With r2SCAN, we obtain for Pt2Pd2Ni in R-3m a magnetisation of 0.38 T and a spin polarisation at Fermi level of -43 %.
With r2SCAN, we obtain for Hf3MoMn8 in P1 a magnetisation of 0.033 T and a spin polarisation at Fermi level of 21 %.
Calculations on VTi3Te8 in R-3m with r2SCAN+rVV10 yield a magnetisation of 0.059 T and a spin polarisation at Fermi level of 51 %.
With r2SCAN+U, we obtain for MnZnMg30O32 in P4/mmm a magnetisation of 0.097 T.
Calculations on Pt2NiV in P4/mmm with r2SCAN yield a magnetisation of 0.25 T and a spin polarisation at Fermi level of 90 %.
Calculations on PuSr2Cs3O6 in C2/m with r2SCAN+U yield a magnetisation of 0.14 T.
Calculations on K3CuCl5 in I422 with r2SCAN+U+rVV10 yield a magnetisation of 0.048 T.
With r2SCAN+U, we obtain for UCaTlCl6 in P-31c a magnetisation of 0.12 T.
Calculations on V14CrIr in Cmmm with r2SCAN yield a magnetisation of 0.035 T and a spin polarisation at Fermi level of 9 %.
With r2SCAN, we obtain for Zn6MgSr12 in Im-3 a magnetisation of 0.016 T and a spin polarisation at Fermi level of -24 %.
With r2SCAN+rVV10, we obtain for VSeCl in C2/m a magnetisation of 0.36 T.
Calculations on WInNaF6 in P-31c with r2SCAN+U yield a magnetisation of 0.14 T.